First-principles data

According to r²SCAN + Landauer transport, Sc at the Σ5 (210)[001] symmetric tilt grain boundary in fcc Cu (substituting for Cu, 1.17 solute atoms per nm²) (remark: this method missed its lab check on pure metals' clean boundaries; the solute changed the boundary's structure; may not be converged) has a specific resistance added to the clean boundary's of 0.084 fΩ m², a specific resistance of 0.225 fΩ m², a mean electron reflection probability of 20.7 % and a Landauer conductance per area of 0.9182 ×10¹⁵ S/m².
According to LAK + Landauer transport, W substituting for Si at the Σ11 (113)[1-10] symmetric tilt grain boundary in fluorite CoSi2 (2.13 solute atoms/nm²) (remark: the same calculation in r2SCAN missed its lab check on pure metals' clean boundaries; may not be converged) has a specific resistance added to the clean boundary's of 2.23 fΩ m², a specific resistance of 4.29 fΩ m², a mean electron reflection probability of 77.4 % and a Landauer conductance per area of 0.1802 ×10¹⁵ S/m².
At the PBEsol + Landauer transport level, S at the Σ11 (113)[1-10] STGB in fcc Ir (solute in place of Ir, solute density per area 8.16 nm⁻²) (remark: the same calculation in r2SCAN missed its lab check on pure metals' clean boundaries; may not be converged) shows a specific resistance added to the clean boundary's of 0.508 fΩ m², a specific resistance of 0.787 fΩ m², a mean electron reflection probability of 61.7 % and a Landauer conductance per area of 0.7849 ×10¹⁵ S/m².
At the PBEsol + Landauer transport level, W at the (310)[001] Σ5 STGB of bcc Mo (solute in place of Mo, solute density per area 3.19 nm⁻²) (remark: the same calculation in r2SCAN missed its lab check on pure metals' clean boundaries; the solute hardly binds there; the solute's site lies off the boundary plane; may not be converged) shows a specific resistance added to the clean boundary's of 0.010 fΩ m², a specific resistance of 0.648 fΩ m², a mean electron reflection probability of 45.1 % and a Landauer conductance per area of 0.6957 ×10¹⁵ S/m².
According to r²SCAN + Landauer transport, NiAl (CsCl structure) Σ3 (111)[1-10] STGB containing Si substituted for Ni (1.76 solute atoms/nm²) (remark: this method missed its lab check on pure metals' clean boundaries; may not be converged) has a specific resistance added to the clean boundary's of 0.146 fΩ m², a specific resistance of 0.846 fΩ m², a mean electron reflection probability of 47.7 % and a Landauer conductance per area of 0.5644 ×10¹⁵ S/m².
At the r²SCAN + Landauer transport level, Cl_Si at the (112)[1-10] STGB in C11b MoSi2 (2.44 solute atoms/nm²) (remark: this method missed its lab check on pure metals' clean boundaries; may not be converged; sensitive to the cell, as the crystal has few channels) shows a specific resistance added to the clean boundary's of 0.4 fΩ m², a specific resistance of 15.2 fΩ m², a mean electron reflection probability of 66.4 % and a Landauer conductance per area of 0.04364 ×10¹⁵ S/m².
According to PBEsol + Landauer transport, Ti substituting for Al at the (211) twin boundary in θ-CuAl2 (2.71 solute atoms/nm²) (remark: the same calculation in r2SCAN missed its lab check on pure metals' clean boundaries; may include another fault beside the boundary; the solute changed the boundary's structure; may not be converged) has a specific resistance added to the clean boundary's of 0.199 fΩ m², a specific resistance of 1.07 fΩ m², a mean electron reflection probability of 51.3 % and a Landauer conductance per area of 0.4811 ×10¹⁵ S/m².
According to PBEsol + Landauer transport, interstitial C at the Σ11 (113)[1-10] symmetric tilt grain boundary in L12 Al3Sc (1.81 solute atoms/nm²) (remark: the same calculation in r2SCAN missed its lab check on pure metals' clean boundaries; may not be converged) has a specific resistance added to the clean boundary's of 0.23 fΩ m², a specific resistance of 1.94 fΩ m², a mean electron reflection probability of 52.8 % and a Landauer conductance per area of 0.2715 ×10¹⁵ S/m².
According to r²SCAN + Landauer transport, Zn at a (10-13)[1-210] STGB in hcp Ru (solute in place of Ru, solute density per area 2.25 nm⁻²) (remark: this method missed its lab check on pure metals' clean boundaries; may not be converged) has a specific resistance added to the clean boundary's of 0.14 fΩ m², a specific resistance of 0.459 fΩ m², a mean electron reflection probability of 44.6 % and a Landauer conductance per area of 0.9730 ×10¹⁵ S/m².
According to r²SCAN + Landauer transport, Cl at the Σ5 [001] symmetric tilt grain boundary with (310) boundary plane in fcc Rh (solute in place of Rh, solute density per area 4.38 nm⁻²) (remark: this method missed its lab check on pure metals' clean boundaries; the solute changed the boundary's structure; the functionals differ widely on the added resistance; may not be converged) has a specific resistance added to the clean boundary's of 0.079 fΩ m², a specific resistance of 0.603 fΩ m², a mean electron reflection probability of 58.8 % and a Landauer conductance per area of 0.9743 ×10¹⁵ S/m².
At the PBEsol + Landauer transport level, Al on the Ni site at the (011) twin boundary in MnP-type NiSi (3.01 solute atoms/nm²) (remark: the same calculation in r2SCAN missed its lab check on pure metals' clean boundaries; may not be converged) shows a specific resistance added to the clean boundary's of 0.090 fΩ m², a specific resistance of 1.87 fΩ m², a mean electron reflection probability of 51.6 % and a Landauer conductance per area of 0.2761 ×10¹⁵ S/m².
At the LDA + Landauer transport level, Co substituting for Al at the Σ3 (111)[1-10] symmetric tilt grain boundary in CsCl-type RuAl (1.62 solute atoms per nm²) (remark: the same calculation in r2SCAN missed its lab check on pure metals' clean boundaries; what a magnetic solute adds depends strongly on the functional; may not be converged) shows a specific resistance added to the clean boundary's of 0.23 fΩ m², a specific resistance of 1.72 fΩ m², a mean electron reflection probability of 70.5 % and a Landauer conductance per area of 0.4095 ×10¹⁵ S/m².
According to r²SCAN + Landauer transport, Si substitutionals on Ti sites at the (131) TB in C54 TiSi2 (1.37 solute atoms per nm², with a the shortest axis and c the longest) (remark: this method missed its lab check on pure metals' clean boundaries; may not be converged) has a specific resistance added to the clean boundary's of -0.14 fΩ m², a specific resistance of 1.81 fΩ m², a mean electron reflection probability of 53.0 % and a Landauer conductance per area of 0.2934 ×10¹⁵ S/m².